First-principles data

formula; space group; case; functional; remark; result
RuCuAl; F-43m; Rh substituting for Ru, 1 in 8; N12; doubtful: the moment doesn't fit the electron count, so bands are partly filled on this k-mesh; "net spin moment of the cell 0.776 μB; largest spin moment on one atom 0.088 μB"
monoclinic CuAs3O8; C2/m, monoclinic; Ge-for-As substitution (Ge_As) (6-fold site), 1 in 12; optB86b-vdW+U; -; "net spin moment of the cell 1 μB; largest spin moment on one atom 0.234 μB"
cubic MnRbCl3; -; neutral Mn-site vacancy (V_Mn), 40-atom cell; DFT-LDA; -; "net spin moment of the cell 3 μB; largest spin moment on one atom 4.205 μB"
α-GaCuO2; -; Nb-for-Ga substitution (Nb_Ga), 14.3% Nb; HISS; doubtful; net spin moment of the cell 2 μB